r²SCAN+rVV10 gives TlUTe2Br [P21/m] a hole effective density of states (Nv) at 300 K of 4.8e+19 cm^-3, an energy offset ΔE to the next same-spin valence band of 0.12 eV and an energy separation between the spin-up and spin-down valence-band maxima of 0.54 eV.